DFT-PBE gives ordered Mg₀.₅Zn₀.₅S₀.₅Se₀.₅ (space group P3m1, #156) (using the CdZnSSe cell parameters) a computed smallest direct gap of 1.471 eV.

PW91 predicts that Ca3PbSe (space group Pm-3m) (at 1 GPa) has a volume of 32 Å³/atom.

r2SCAN+D3(BJ) predicts that CuGaBr₄ (space group P2/m, #10) has a mean electron mass of 1.02 m_e.

GLLB-SC gives Sc2Ga2Al3N7 (space group Cm) (-3.6% biaxial strain in the (001) plane) a computed band gap of 3.9 eV.